Simulation summary

Crystal  Space group  System  Method  Remark  Result
W₃GaSi₅(201̄) surface  C2  -  r²SCAN  -  work function Φ 4.5 eV
Zr3Ag2Zn2  I4/mmm  -  r²SCAN  the magnetic order is undecided  largest atomic magnetic moment 0.11 Bohr magnetons; magnetisation μ0M 0.03 T; absolute DOS spin polarization at EF 1 %; energy of the lowest non-ferromagnetic order relative to the ferromagnetic state 1 meV per magnetic atom
NaCaBiMoO6  P21  (011) surface  r²SCAN  -  surface formation energy 0.6 J/m²
Ba₃Ca₄H₁₂BrCl(105) surface  I4mm  -  r²SCAN  -  surface formation energy 0.4 J/m²